{"formula": "Se₃TaTeW", "sg": "Imm2", "case": "neutral selenium vacancy (site 2 of 3), 24-atom cell, chemical potentials of the pure elements", "xc": "r²SCAN+SOC", "remark": "doubtful: it includes the strain energy of another functional's geometry", "formation energy [eV]": 3.34}
{"formula": "Ga₃InPt₄Y₂", "sg": "P4̄m2", "case": "neutral indium-on-platinum antisite (site 2 of 3), 30-atom cell, chemical potentials of the pure elements", "xc": "HSE06", "remark": "doubtful: it includes the strain energy of another functional's geometry", "formation energy [eV]": 2.07}
{"formula": "Cd4SSeTe2", "sg": "Pmm2", "case": "neutral Te vacancy, 32-atom cell, from the pure elements", "xc": "LDA", "formation energy [eV]": 2.30}
{"formula": "Co₄MgZr", "sg": "F4̄3m", "case": "neutral zirconium-on-cobalt antisite, 24-atom cell, chemical potentials of the pure elements", "xc": "r2SCAN", "formation energy [eV]": 1.36}
{"formula": "Ba₂CuSn₄Zn₃", "sg": "P4̄m2", "case": "neutral zinc vacancy (5-fold site), 30-atom cell, chemical potentials of the pure elements", "xc": "PBEsol", "remark": "doubtful", "formation energy [eV]": 0.66}
{"formula": "PtPd3Ni4Si8", "sg": "Pm", "case": "neutral Pd vacancy (site 1 of 3), 32-atom cell, from the pure elements", "xc": "PBEsol", "formation energy [eV]": 2.47}
{"formula": "N₂TiZr", "sg": "P3̄m1", "case": "neutral zirconium-on-titanium antisite (site 2 of 2), 48-atom cell, chemical potentials of the pure elements", "xc": "r2SCAN", "formation energy [eV]": 0.01}
{"formula": "AlBaGe", "sg": "P6̄m2", "case": "neutral germanium-on-aluminum antisite, 24-atom cell, chemical potentials of the pure elements", "xc": "PET-MAD-S 1.6 (machine-learned potential)", "formation energy [eV]": 0.04}
{"formula": "Au₁₀CaPd₂", "sg": "P1̄", "case": "neutral gold vacancy (10-fold site), 26-atom cell, chemical potentials of the pure elements", "xc": "SevenNet-0 (machine-learned potential)", "formation energy [eV]": 0.46}
{"formula": "Ti2RhPtGa2", "sg": "P-6m2", "case": "neutral Ga-on-Ti antisite, 36-atom cell, from the pure elements", "xc": "r2SCAN", "formation energy [eV]": 1.54}
{"formula": "Hf₂NbSe₂Te₄", "sg": "P3m1", "case": "neutral selenium vacancy (site 1 of 2), 36-atom cell, chemical potentials of the pure elements", "xc": "r²SCAN+D3(BJ)+SOC", "remark": "doubtful: it includes the strain energy of another functional's geometry", "formation energy [eV]": 4.41}
{"formula": "CdHg4Te5", "sg": "I-4", "case": "neutral Te interstitial, 30-atom cell, from the pure elements", "xc": "r2SCAN", "formation energy [eV]": 1.44}
{"formula": "As₂Ca₆Ni", "sg": "P6̄2m", "case": "neutral arsenic vacancy, 27-atom cell, chemical potentials of the pure elements", "xc": "HSE06", "remark": "doubtful: it includes the strain energy of another functional's geometry", "formation energy [eV]": 3.43}
{"formula": "Ba₃O₉ScTi₂", "sg": "P3̄m1", "case": "neutral nitrogen interstitial, 30-atom cell, chemical potentials of the pure elements", "xc": "r²SCAN+D3(BJ)-ATM", "formation energy [eV]": 1.72}
{"formula": "Ga₅O₈Zn", "sg": "I4̄m2", "case": "neutral gallium vacancy (6-fold site), 28-atom cell, chemical potentials of the pure elements", "xc": "SevenNet-0 (machine-learned potential)", "formation energy [eV]": 2.28}
{"formula": "Al₃B₂Ru₄", "sg": "P4/mmm", "case": "neutral aluminum vacancy (next to 2 Al, 4 B and 8 Ru), 36-atom cell, chemical potentials of the pure elements", "xc": "r²SCAN+SOC", "remark": "doubtful: it includes the strain energy of another functional's geometry", "formation energy [eV]": 2.56}
{"formula": "CdZn3S2Te2", "sg": "Pm", "case": "neutral Zn-on-S antisite (next to 1 Cd and 3 Zn), 32-atom cell, from the pure elements", "xc": "HSE06", "remark": "doubtful: it includes the strain energy of another functional's geometry", "formation energy [eV]": 4.14}
{"formula": "Ge₁₃Sn", "sg": "Cm", "case": "neutral germanium vacancy (site 8 of 13), Ge-rich case, periodic cell with 42 atoms", "xc": "PBEsol", "remark": "doubtful", "formation energy [eV]": 2.27}
{"formula": "CrRh₇", "sg": "Fm3̄m", "case": "neutral oxygen interstitial, Rh-rich case, periodic cell with 32 atoms", "xc": "PBEsol", "formation energy [eV]": 0.86}
{"formula": "Au₃BiSr₂", "sg": "Fmmm", "case": "neutral bismuth vacancy, 36-atom cell, chemical potentials of the pure elements", "xc": "PBEsol", "formation energy [eV]": 1.75}
{"formula": "YGa6", "sg": "P4/nbm", "case": "neutral Ga interstitial, 28-atom cell, Ga-rich", "xc": "vdW-DF3-opt1", "remark": "doubtful: it includes the strain energy of another functional's geometry", "formation energy [eV]": 1.15}
{"formula": "CdSe₃TeZn₃", "sg": "R3m", "case": "neutral zinc vacancy, 32-atom cell, chemical potentials of the pure elements", "xc": "r²SCAN+D4", "formation energy [eV]": 3.23}
{"formula": "ZrFeRhGa", "sg": "F-43m", "case": "neutral Zr-on-Ga antisite, 32-atom cell, from the pure elements", "xc": "r2SCAN", "formation energy [eV]": 1.33}
{"formula": "In₆Mg₆Sr", "sg": "C2/m", "case": "neutral magnesium vacancy (site 2 of 3), 26-atom cell, chemical potentials of the pure elements", "xc": "LDA", "remark": "doubtful: it includes the strain energy of another functional's geometry", "formation energy [eV]": 0.90}